r2SCAN on HSE06 geometries gives a Li–Sn defect pair (Li_Ga–Sn_Ga) in wurtzite gallium nitride (charge 0, spin 1/2, about C1 symmetry, nucleus: Ga with 4 N at 1.92 to 1.95 Å, 1.94 Å from the atom with the most spin) (remark: the isotropic part lacks core polarization; in a test radical the isotropic part was over 25% off the all-electron value) an isotropic ⁶⁹Ga hyperfine coupling a of -103 MHz and an axial ⁶⁹Ga hyperfine coupling b (A∥ = a + 2b) of -0.71 MHz.

r2SCAN on HSE06 geometries gives Ga on As's site next to Ga on As's site in zinc-blende GaAs (F-43m) (charge -1, spin 1/2, about C1 symmetry, nucleus: Ga with 4 Ga at 2.39 to 2.55 Å, part of the defect and with the most spin) (remark: sensitive to the k-mesh; rough, as it's sensitive to the k-mesh; the isotropic part lacks core polarization; in a test radical the isotropic part was over 25% off the all-electron value) an isotropic ⁶⁹Ga hyperfine coupling a of -101 MHz and an axial ⁶⁹Ga hyperfine coupling b (A∥ = a + 2b) of 66.8 MHz.

DD-PBE0 on HSE06 geometries gives a Ca–Cl defect pair (Ca_Ga–Cl_O) in monoclinic gallium(III) oxide (charge +1, spin 1/2, on the O site with 3 Ga at a mean 1.91 Å and the Ga site with 6 O at a mean 2.00 Å, about C1 symmetry, nucleus: Ga with 4 O at 1.81 to 1.91 Å, 1.91 Å from the atom with the most spin) (remark: the isotropic part lacks core polarization) an isotropic ⁶⁹Ga hyperfine coupling a of -79.8 MHz and an axial ⁶⁹Ga hyperfine coupling b (A∥ = a + 2b) of 2.22 MHz.

DD-PBE0 on HSE06 geometries gives Os at the Ga position (Os_Ga) in IGZO (P2/m, No. 10) (Ga and Zn ordered in rows, charge 0, spin 3/2, about Cs symmetry, nucleus: Ga with 5 O at 1.84 to 2.24 Å, 3.44 Å from the atom with the most spin, mean of 2 alike) (remark: the isotropic part lacks core polarization) an isotropic ⁶⁹Ga hyperfine coupling a of 51.7 MHz and an axial ⁶⁹Ga hyperfine coupling b (A∥ = a + 2b) of 2.25 MHz.